crystal & symmetry & case & theory & remark & result \\
\hline
Ni & Fm-3m & (001) slab, 5.3 Å slab & GGA-PBEsol & doubtful & DOS(E_F) 1.749 states/eV per atom \\
Ga2Se3 & R-3c & - & MS2 & - & DOS(E_F) 0.011 states/eV per atom \\
TaZr & Cmmm & (010) slab, 7.2 Å slab & GGA-PBE & doubtful & DOS(E_F) 1.690 states/eV per atom \\
Co2Mn & P-3m1 & (0001) slab, 11.9 Å slab & GGA-PBE & doubtful & DOS(E_F) 1.589 states/eV per atom \\
CdIn & Cmmm & (010) slab, 18.9 Å slab & GGA-PBE & doubtful & DOS(E_F) 0.434 states/eV per atom \\
GeSiW & - & (110) slab, around 14 Å in thickness & GGA-PBE & - & DOS(E_F) 0.618 states/eV per atom \\
TaNbSe8 & P422 & (110) surface, 8.3 Å film & r2SCAN+D3(BJ)-ATM & doubtful & DOS(E_F) 0.423 states/eV per atom \\
Al2GaPtRu2 & Cmmm & (100) slab, 10.6 Å slab & GGA-PBEsol & - & DOS(E_F) 0.433 states/eV per atom \\
Mn3Pt & P63/mmc & - & GGA-PBE & - & DOS(E_F) 0.481 states/eV per atom \\
MoTe4W & Pm & atomically thin sheet, layer count 1 & LDA (VWN) & - & DOS(E_F) 0.200 states/eV per atom \\
Al9Ir2 & P21/c & (001) slab, 13.1 Å slab & DFT-LDA & - & DOS(E_F) 0.333 states/eV per atom \\
FeO & P42/mmc & (101) slab, 7.4 Å slab & GGA-PBE & not the ground state & DOS(E_F) 0.708 states/eV per atom; electron spin polarization in an energy window around E_F -89.14 %; maximum spin magnetic moment on a single atom 2.954 Bohr magnetons \\
BaSi & Cmcm & (001) slab, 10.2 Å slab & DFT-LDA & - & DOS(E_F) 0.713 states/eV per atom \\
CdIn3 & P63/mmc & (0001) slab, 13.5 Å slab & GGA-PBE & doubtful & DOS(E_F) 0.470 states/eV per atom \\
Cr2NiTe4 & C2/m & (001) slab, 17.9 Å slab & r²SCAN & - & DOS(E_F) 0.507 states/eV per atom; electron spin polarization in an energy window around E_F -2.28 %; maximum spin magnetic moment on a single atom 3.388 Bohr magnetons \\
alpha-SnO & P4/nmm & - & DFT-LDA & - & DOS(E_F) 0.060 states/eV per atom \\